First-principles data

Crystal & Case & Theory & Remark & Result \\
\hline
a Si vacancy near the interface of ZrO2/SiO2 on Si(001) & 7.2 Å into the Si from interface 1, the upper (001) face of Si against SiO2, at a site bonded to 4 Si & HISS & one site in one model; a nearby site is lower; a lower state of another sort isn't counted; the same calculation in HSE06 missed its lab check & thermodynamic charge-state transition energy (+1/0) from the top of the silicon valence band 0.58 eV \\
missing O atom with added N near the SiO$_{2}$/Si(001) interface (model 3) & depth in Si = 0.3 Å, relative to interface 1 & HSE06 & one site in one model; includes a wider rearrangement of the stack; its depth differs with its charge; this method missed its lab check & thermodynamic charge-state transition energy (+1/-1) from the top of the silicon valence band 0.56 eV \\
regular Si-Si bond with added H and Cl near the interface of Si4O5N2 on Si(001) & depth in Si = 1.0 Å, relative to interface 1 & HISS & one site in one model; one charge is only metastable; the defect moves or rebonds away from this site; the same calculation in HSE06 missed its lab check & thermodynamic charge-state transition energy (0/-2) from the top of the silicon valence band 2.21 eV \\
near-interface B–H complex (B on the Si site) in Si$_{3}$N$_{4}$/Si(001) & depth in Si = 9.3 Å, relative to interface 1 & TASK & one site in one model; one charge is only metastable; the same calculation in HSE06 missed its lab check & thermodynamic charge-state transition energy (0/-1) from the top of the silicon valence band 1.13 eV \\